DFT results

formula & symmetry & theory & remark & formation energy from the elements [eV per atom] \\
\hline
CaCu2SiS4 & I-42m & PBEsol & - & -0.9 \\
Zr4C3O & Pm-3m & TM & - & -1.5 \\
HfCu4Pt & F-43m & PBEsol & - & -0.4 \\
LuNa2GaS4 & I-4 & HSE06 & - & -1.4 \\
CdSiS3 & R-3 & PBEsol & - & -0.6 \\
BiSb3Te6 & Cm & r²SCAN+D3(BJ) & - & -0.2 \\
Hg2PbGeP4 & I-4 & r2SCAN & - & 0.1 \\
In2SSe2 & R-3m & r²SCAN+D3(BJ) & - & -0.7 \\
CdNbIr2 & P4/mmm & SevenNet-0 (machine-learned potential) & - & -0.3 \\
Sr4MgZnAl2In4 & P1 & r²SCAN+D3(BJ) & - & -0.4 \\
Zr2RhNiCu2Al2 & P-4m2 & PBEsol & - & -0.6 \\
Be2CdSe2Te & Cmc21 & PET-MAD-S 1.6 (machine-learned potential) & - & -0.7 \\
Pb2CdSnS4 & R-3m & LDA & doubtful: it includes the strain energy of another functional's geometry & -0.6 \\
W3Ta8Mo & Immm & PET-OMAD-S (machine-learned potential) & - & -0.1 \\
Ta2BP & P63/mmc & LDA & - & -0.9 \\
vacancy-ordered double perovskite Cs2HfCl6 & - & AM05 & doubtful: it includes the strain energy of another functional's geometry & -2.0 \\
gamma-Mg2GeO4 & - & HSE06 & - & -2.5 \\
B3As2N & Cmc21 & PET-OMAD-S (machine-learned potential) & - & -0.2 \\
ZnAl2SeTe3 & P1 & PET-MAD-S 1.6+D3(BJ) (machine-learned potential) & - & -0.7 \\
Cd3HgS4 & Cmmm & HSE06 & - & -0.5 \\
YGaTe3 & Cmc21 & rVV10 & - & -0.8 \\
Sn2SeTe & Pmmn & LDA & doubtful: it includes the strain energy of another functional's geometry & -0.3 \\
Ca3NP & P63/mmc & PBEsol & - & -1.0 \\
Ca2Ir2AlSi & P4mm & PET-MAD-S 1.6 (machine-learned potential) & - & -0.8 \\
Ra3SrS4 & Cmmm & LDA & - & -2.1 \\
CaPtP & P63/mmc & PET-OMat-S (machine-learned potential) & - & -1.1 \\
BaCaAu4Si4 & Cmmm & r²SCAN+rVV10 & doubtful: it includes the strain energy of another functional's geometry & -0.5 \\
MgPtPd2 & P4/mmm & SCAN & doubtful: it includes the strain energy of another functional's geometry & -0.6 \\
HfZrB4 & P6/mmm & PBEsol & - & -1.1 \\
Ga5N2As3 & R3m & r2SCAN & - & -0.2 \\
WTa2Ru5 & Fmm2 & HSE06 & - & -0.2 \\
TaPt2Cu & I4/mmm & r2SCAN & - & -0.6 \\